DFT results

Ni2CuAl3 (space group #11), neutral vacancy on the Ni sublattice (V(Ni)) (site 1 of 2), 24-atom cell by DFT (r2SCAN) => average outward displacement of the defect's nearest neighbors -0.037 angstrom, largest displacement magnitude among host-lattice atoms 0.052 angstrom
Sc2Co3Al (space group #166), neutral Co antisite on the Al site (Co(Al)), 24-atom cell by DFT (r2SCAN) => average outward displacement of the defect's nearest neighbors -0.036 angstrom, largest displacement magnitude among host-lattice atoms 0.045 angstrom
Cu6Zn5Ge (space group #10), neutral vacancy on the Cu sublattice (V(Cu)) (next to 4 Cu, 2 Ge and 6 Zn), 24-atom cell by DFT (r2SCAN) => average outward displacement of the defect's nearest neighbors -0.023 angstrom, largest displacement magnitude among host-lattice atoms 0.127 angstrom
Sc5PdGa4 (space group #123), neutral Sc antisite on the Pd site (Sc(Pd)), 40-atom cell by DFT (r2SCAN) => average outward displacement of the defect's nearest neighbors 0.127 angstrom, largest displacement magnitude among host-lattice atoms 0.222 angstrom
Al8PAs5Sb2 (space group Cm), neutral Al vacancy (site 5 of 8), 32-atom cell by DFT (r2SCAN) => average outward displacement of the defect's nearest neighbors -0.165 angstrom, largest displacement magnitude among host-lattice atoms 0.312 angstrom
Sc2In3GaN6 (space group #6), neutral vacancy on the N sublattice (V(N)) (next to 5 In and 1 Sc), 24-atom cell by DFT (r2SCAN) => average outward displacement of the defect's nearest neighbors -0.004 angstrom, largest displacement magnitude among host-lattice atoms 0.153 angstrom
Ti3Ru2 (space group #123), neutral Ru antisite on the Ti site (Ru(Ti)) (site 2 of 4), 40-atom cell by DFT (r2SCAN) => average outward displacement of the defect's nearest neighbors -0.040 angstrom, largest displacement magnitude among host-lattice atoms 0.080 angstrom
NaBa3Ta2O9 (space group #164), neutral vacancy on the Ba sublattice (V(Ba)) (site 1 of 2), 30-atom cell by DFT (r2SCAN) => average outward displacement of the defect's nearest neighbors 0.103 angstrom, largest displacement magnitude among host-lattice atoms 0.707 angstrom
LaAuSi (space group P63mc), neutral Au-on-Si antisite, 24-atom cell by DFT (PBEsol) => average outward displacement of the defect's nearest neighbors 0.210 angstrom, largest displacement magnitude among host-lattice atoms 0.211 angstrom
ScNbPd6 (space group #123), neutral vacancy on the Nb sublattice (V(Nb)), 32-atom cell by DFT (r2SCAN) => average outward displacement of the defect's nearest neighbors 0.011 angstrom, largest displacement magnitude among host-lattice atoms 0.033 angstrom
TlZnCl3 (space group #9), neutral Zn antisite on the Tl site (Zn(Tl)), 30-atom cell by DFT (r2SCAN) => average outward displacement of the defect's nearest neighbors -0.011 angstrom, largest displacement magnitude among host-lattice atoms 0.255 angstrom
IrAu2Zn5 (space group C2/m), neutral Zn-on-Au antisite, 32-atom cell by DFT (r2SCAN) => average outward displacement of the defect's nearest neighbors -0.029 angstrom, largest displacement magnitude among host-lattice atoms 0.106 angstrom
Pt2AgGa (space group #123), neutral Ag antisite on the Ga site (Ag(Ga)), 32-atom cell by DFT (r2SCAN) => average outward displacement of the defect's nearest neighbors 0.043 angstrom, largest displacement magnitude among host-lattice atoms 0.107 angstrom
MnRhPt6 (space group #139), neutral vacancy on the Pt sublattice (V(Pt)) (site 1 of 2), 32-atom cell by DFT (PBEsol) => average outward displacement of the defect's nearest neighbors -0.054 angstrom, largest displacement magnitude among host-lattice atoms 0.067 angstrom
Zr4InGe (space group #124), neutral vacancy on the Zr sublattice (V(Zr)), 24-atom cell by DFT (r2SCAN) => average outward displacement of the defect's nearest neighbors -0.454 angstrom, largest displacement magnitude among host-lattice atoms 1.397 angstrom
RhAuCu14 (space group #38), neutral Au antisite on the Cu site (Au(Cu)) (site 1 of 7), 48-atom cell by DFT (r2SCAN) => average outward displacement of the defect's nearest neighbors 0.064 angstrom, largest displacement magnitude among host-lattice atoms 0.074 angstrom